Simulation summary

francium vanadium telluride FrVTe₂ (C2/c), (001) slab, t_film = 11.3 Å by v2-sregTM -> net magnetization 0.50 μ_B/atom
zincblende cadmium telluride (F4̄3m), Re_Cd, 1 out of 16 by GGA-PBEsol (remark: doubtful) -> M_tot per cell 0.750 μB, maximum local spin moment 0.360 μB
indium gallium selenide In₃GaSe₄ (Cm) by r²SCAN+D3(BJ) -> lattice constant a 6.842 Å, lattice parameter b 3.953 Å, c-axis length 16.86 Å, theoretical density 5.366 g/cm3, average nearest-neighbor distance 2.599 Å, mean separation ⟨d⟩ between selenium and its 3 closest neighbors 2.601 Å
zirconium triiodide (ZrI₃) (P6₃/mcm), Te_I, dopant: Te, 16.7% by r²SCAN+rVV10 (remark: doubtful: the moment doesn't fit the electron count, so bands are partly filled on this k-mesh) -> M_tot per cell 0.500 μB, maximum local spin moment 0.151 μB